Formula	System	Method	Remark	Initial-state oxygen 1s core-electron binding energy minus its mean value in the film without defects [eV]	Initial-state ΔBE(O 1s) vs. the same atom without the defect [eV]
amorphous InGaZnO_x (In/Ga/Zn molar ratio 3/2/1)	O atom (bonded to 2 In and 1 Ga; 2.87 Å from the defect) at an O vacancy holding two H (charge +2; as one H on metal and a hydroxyl; the missing O was bonded to 2 In, 1 Ga and 1 Zn; nearest metals Zn at 1.8 Å, Ga at 1.9 Å, In at 2.8 Å, In at 2.8 Å and In at 3.2 Å)	DFT (r2SCAN)	not checked against measurements; a learned potential made the glass; without the cell's charged background, about 0.2 eV higher per unit of positive charge; with the core hole its sign may differ	0.04	0.12
amorphous InGaZnO_x (In/Ga/Zn molar ratio 1/3/2)	O atom (bonded to 2 In and 2 Zn; to 2 In and 1 Ga without the defect; 3.05 Å from the defect) at interstitial H (charge -1; as a hydroxyl; nearest metals Ga at 2.3 Å, Zn at 2.4 Å, Zn at 2.7 Å, In at 2.8 Å and Ga at 2.8 Å)	DFT (r2SCAN)	not checked against measurements; a learned potential made the glass; metals trap two of the electrons, and in HSE06 such forms are almost never as stable as charge +1; includes a lasting rearrangement of the glass; without the cell's charged background, about 0.2 eV higher per unit of positive charge; with the core hole its sign may differ	-0.38	-0.18
amorphous Ga2O3	O atom (bonded to 3 Ga; to 4 Ga without the defect; 2.42 Å from the defect) at an O vacancy (charge +2; the missing O was bonded to 3 Ga; nearest metals Ga at 1.9 Å, Ga at 1.9 Å, Ga at 2.0 Å, Ga at 3.1 Å and Ga at 3.2 Å)	DFT (r2SCAN)	not checked against measurements; a learned potential made the glass; without the cell's charged background, about 0.2 eV higher per unit of positive charge; with the core hole its sign may differ	0.33	0.14
amorphous InGaZnO_x (In/Ga/Zn molar ratio 1/4/1)	O atom (bonded to 1 In, 2 Ga and 1 Zn; 3.16 Å from the defect) at an O vacancy (charge 0; the missing O was bonded to 3 In and 1 Ga; nearest metals Ga at 1.6 Å, In at 1.8 Å, In at 2.6 Å, In at 2.7 Å and Ga at 3.2 Å)	DFT (r2SCAN)	not checked against measurements; a learned potential made the glass; with the core hole its sign may differ	0.29	0.06
amorphous InGaZnO_x (In/Ga/Zn molar ratio 2/1/2)	O atom (bonded to 1 In, 2 Ga and 1 Zn; 2.91 Å from the defect) at an O vacancy with one H 3.5 Å away (charge -1; as H on metal; the missing O was bonded to 1 In, 1 Ga and 1 Zn; the metals nearest to the vacant site are Zn at 1.7 Å, In at 1.9 Å, In at 2.4 Å, Zn at 3.3 Å and In at 3.4 Å)	DFT (r2SCAN)	not checked against measurements; a learned potential made the glass; it may ionize in a larger cell; metals trap two of the electrons, and in HSE06 such forms are almost never as stable as charge +1; without the cell's charged background, about 0.2 eV higher per unit of positive charge; with the core hole its sign may differ	0.88	0.04
a-InZnO (In:Zn = 1:3)	O atom (bonded to 1 In and 3 Zn; 3.67 Å from the defect) at interstitial H (charge -1; as H on metal; nearest metals In at 1.8 Å, Zn at 2.5 Å, Zn at 2.6 Å, Zn at 2.7 Å and Zn at 3.2 Å)	DFT (r2SCAN)	not checked against measurements; a learned potential made the glass; usually not the lowest form at this charge; without the cell's charged background, about 0.2 eV higher per unit of positive charge; with the core hole its sign may differ	0.16	-0.11
a-GaZnO (Ga:Zn = 1:2)	O atom (bonded to 4 Zn; 3.35 Å from the defect) at an O vacancy holding one H (charge +1; as H on metal; the missing O was bonded to 3 Ga; nearest metals Ga at 1.8 Å, Ga at 1.9 Å, Ga at 2.5 Å, Zn at 3.4 Å and Zn at 3.6 Å)	DFT (r2SCAN)	not checked against measurements; a learned potential made the glass; includes a lasting rearrangement of the glass; without the cell's charged background, about 0.2 eV higher per unit of positive charge; with the core hole its sign may differ	0.11	-0.15
amorphous InGaZnO_x (In/Ga/Zn molar ratio 2/3/1)	O atom (bonded to 1 In, 1 Ga and 2 Zn; 2.67 Å from the defect) at interstitial H (charge -1; as H on metal; nearest metals In at 1.7 Å, Zn at 2.7 Å, Zn at 2.9 Å, Ga at 3.3 Å and Ga at 3.8 Å)	DFT (r2SCAN)	not checked against measurements; a learned potential made the glass; usually not the lowest form at this charge; includes a lasting rearrangement of the glass; without the cell's charged background, about 0.2 eV higher per unit of positive charge; with the core hole its sign may differ	0.05	-0.47
a-GaZnO (Ga:Zn = 5:1)	O atom (bonded to 3 Ga; 2.66 Å from the defect) at an O vacancy holding one H (charge +1; as H on metal; the missing O was bonded to 3 Ga; nearest metals Ga at 1.9 Å, Ga at 2.0 Å, Ga at 2.3 Å, Ga at 3.4 Å and Ga at 3.4 Å)	DFT (r2SCAN)	not checked against measurements; a learned potential made the glass; without the cell's charged background, about 0.2 eV higher per unit of positive charge; with the core hole its sign may differ	0.45	0.09
amorphous-phase InGaZnO$_4$	O atom (neighbours Ga at 1.85 Å (which has 4 O), In at 2.12 Å (5 O), In at 2.14 Å (5 O); 3.62 Å from the defect) at an O vacancy with one H 2.4 Å away (charge -1; as H on metal; the missing O was bonded to 3 In and 1 Ga; the metals nearest to the vacant site are Ga at 1.4 Å, In at 1.9 Å, In at 2.1 Å, In at 2.5 Å and Ga at 3.4 Å)	DFT (r2SCAN)	not checked against measurements; a learned potential made the glass; it may ionize in a larger cell; metals trap two of the electrons, and in HSE06 such forms are almost never as stable as charge +1; without the cell's charged background, about 0.2 eV higher per unit of positive charge; with the core hole its sign may differ	-0.11	-0.56
a-InGaO (In:Ga = 1:1)	O atom (bonded to 4 In; 3.07 Å from the defect) at an O vacancy (charge +2; the missing O was bonded to 2 In and 1 Ga; nearest metals In at 2.3 Å, In at 2.4 Å, Ga at 3.3 Å, In at 3.4 Å and In at 3.6 Å)	DFT (r2SCAN)	not checked against measurements; a learned potential made the glass; without the cell's charged background, about 0.2 eV higher per unit of positive charge; with the core hole its sign may differ	0.66	0.23
amorphous In-Ga oxide (In:Ga = 2:1)	O atom (bonded to 3 In and 1 Ga; 3.51 Å from the defect) at an O vacancy with one H 4.4 Å away (charge +1; as H on metal; the missing O was bonded to 1 In and 2 Ga; the metals nearest to the vacant site are Ga at 2.1 Å, Ga at 2.5 Å, In at 2.7 Å, In at 3.1 Å and Ga at 3.2 Å)	DFT (r2SCAN)	not checked against measurements; a learned potential made the glass; without the cell's charged background, about 0.2 eV higher per unit of positive charge; with the core hole its sign may differ	0.68	0.13
amorphous InGaZnO_x (In/Ga/Zn molar ratio 3/1/1)	O atom (bonded to 3 In and 1 Zn; 3.71 Å from the defect) at interstitial H (charge +1; as a hydroxyl; nearest metals In at 2.6 Å, Ga at 2.7 Å, In at 2.7 Å, In at 2.9 Å and In at 3.0 Å)	DFT (r2SCAN)	not checked against measurements; a learned potential made the glass; without the cell's charged background, about 0.2 eV higher per unit of positive charge; with the core hole its sign may differ	0.07	0.12
a-InGaO (In:Ga = 1:2)	O atom (bonded to 3 In; 3.05 Å from the defect) at an O vacancy (charge 0; the missing O was bonded to 3 In and 1 Ga; nearest metals Ga at 1.8 Å, In at 2.0 Å, In at 2.0 Å, In at 2.8 Å and In at 3.6 Å)	DFT (r2SCAN)	not checked against measurements; a learned potential made the glass; with the core hole its sign may differ	-0.13	-0.09
amorphous InGaZnO_x (In/Ga/Zn molar ratio 2/1/1)	O atom (bonded to 1 In, 1 Ga and 1 Zn; 3.64 Å from the defect) at an O vacancy holding one H (charge +1; as H on metal; the missing O was bonded to 3 In and 1 Zn; nearest metals In at 2.0 Å, Zn at 2.0 Å, In at 2.3 Å, In at 2.4 Å and Ga at 3.2 Å)	DFT (r2SCAN)	not checked against measurements; a learned potential made the glass; without the cell's charged background, about 0.2 eV higher per unit of positive charge; with the core hole its sign may differ	-0.28	0.07
amorphous In-Ga-Zn oxide (In:Ga:Zn = 1:3:6)	O atom (bonded to 3 Ga; 3.18 Å from the defect) at an O vacancy (charge +2; the missing O was bonded to 1 Ga and 2 Zn; nearest metals Zn at 1.8 Å, Ga at 2.4 Å, Zn at 2.5 Å, Zn at 2.7 Å and Ga at 2.8 Å)	DFT (r2SCAN)	not checked against measurements; a learned potential made the glass; includes a lasting rearrangement of the glass; without the cell's charged background, about 0.2 eV higher per unit of positive charge; with the core hole its sign may differ	0.61	0.01
amorphous InGaZnO_x (In/Ga/Zn molar ratio 2/2/1)	O atom (bonded to 3 In; 3.22 Å from the defect) at interstitial H (charge +1; as a hydroxyl; nearest metals In at 2.7 Å, Zn at 2.9 Å, In at 3.0 Å, Zn at 3.0 Å and In at 3.0 Å)	DFT (r2SCAN)	not checked against measurements; a learned potential made the glass; includes a lasting rearrangement of the glass; without the cell's charged background, about 0.2 eV higher per unit of positive charge; with the core hole its sign may differ	-0.59	-0.14
amorphous InGaZnO_x (In/Ga/Zn molar ratio 4/1/1)	O atom (bonded to 2 In and 1 Ga; 3.49 Å from the defect) at interstitial H (charge +1; as a hydroxyl; nearest metals In at 2.5 Å, In at 2.6 Å, In at 2.6 Å, In at 2.7 Å and Ga at 2.8 Å)	DFT (r2SCAN)	not checked against measurements; a learned potential made the glass; without the cell's charged background, about 0.2 eV higher per unit of positive charge; with the core hole its sign may differ	-0.04	0.04
amorphous InGaZnO_x (In/Ga/Zn molar ratio 2/1/3)	O atom (bonded to 3 In and 1 Zn; 3.13 Å from the defect) at interstitial H (charge +1; as a hydroxyl; nearest metals Zn at 2.3 Å, Zn at 2.5 Å, Zn at 2.5 Å, Zn at 2.6 Å and Ga at 2.8 Å)	DFT (r2SCAN)	not checked against measurements; a learned potential made the glass; without the cell's charged background, about 0.2 eV higher per unit of positive charge; with the core hole its sign may differ	-0.23	-0.01
amorphous InGaZnO_x (In/Ga/Zn molar ratio 1/2/1)	O atom (bonded to 1 In, 1 Ga and 1 Zn; 3.90 Å from the defect) at interstitial H (charge +1; as a hydroxyl; nearest metals Ga at 2.4 Å, Ga at 2.5 Å, In at 2.6 Å, Ga at 2.7 Å and In at 3.0 Å)	DFT (r2SCAN)	not checked against measurements; a learned potential made the glass; without the cell's charged background, about 0.2 eV higher per unit of positive charge; with the core hole its sign may differ	-0.15	0.03
a-InZnO (In:Zn = 1:2)	O atom (bonded to 2 In and 2 Zn; 3.71 Å from the defect) at an O vacancy holding two H (charge +2; as one H on metal and a hydroxyl; the missing O was bonded to 2 In and 2 Zn; nearest metals Zn at 1.9 Å, In at 2.4 Å, Zn at 2.7 Å, In at 2.7 Å and Zn at 3.1 Å)	DFT (r2SCAN)	not checked against measurements; a learned potential made the glass; without the cell's charged background, about 0.2 eV higher per unit of positive charge; with the core hole its sign may differ	-0.19	-0.05
amorphous InGaZnO_x (In/Ga/Zn molar ratio 1/1/2)	O atom (bonded to 1 In, 1 Ga and 2 Zn; 3.05 Å from the defect) at an O vacancy (charge +2; the missing O was bonded to 2 In, 1 Ga and 1 Zn; nearest metals In at 2.3 Å, Zn at 2.5 Å, Ga at 2.8 Å, In at 2.8 Å and Ga at 3.0 Å)	DFT (r2SCAN)	not checked against measurements; a learned potential made the glass; without the cell's charged background, about 0.2 eV higher per unit of positive charge; with the core hole its sign may differ	0.29	-0.03
a-GaZnO (Ga:Zn = 1:5)	O atom (bonded to 1 Ga and 3 Zn; 3.13 Å from the defect) at an O vacancy (charge +2; the missing O was bonded to 4 Zn; nearest metals Zn at 1.9 Å, Zn at 2.0 Å, Zn at 2.3 Å, Zn at 2.4 Å and Ga at 2.9 Å)	DFT (r2SCAN)	not checked against measurements; a learned potential made the glass; without the cell's charged background, about 0.2 eV higher per unit of positive charge; with the core hole its sign may differ	0.14	-0.08
amorphous InGaZnO_x (In/Ga/Zn molar ratio 5/1/6)	O atom (neighbours Zn at 1.90 Å (which has 3 O), Zn at 1.91 Å (3 O), Zn at 1.98 Å (5 O), In at 2.23 Å (5 O); 3.08 Å from the defect) at an O vacancy (charge +2; the missing O was bonded to 4 Zn; nearest metals Zn at 2.5 Å, Zn at 2.6 Å, Zn at 2.6 Å, Zn at 2.9 Å and Zn at 3.0 Å)	DFT (r2SCAN)	not checked against measurements; a learned potential made the glass; without the cell's charged background, about 0.2 eV higher per unit of positive charge; with the core hole its sign may differ	0.51	0.39